MS0 run on strontium calcium zirconium oxide (Sr3CaZr4O12) (Pm, monoclinic) (remark: doubtful: it includes the strain energy of another functional's geometry) finished: mixing enthalpy with respect to Pnma SrZrO3 and Pnma CaZrO3 = 6.491 meV/atom